DFT results

crystal & functional & calculated band gap [eV] \\
\hline
antiperovskite InTi3N & LDA & 0.0 \\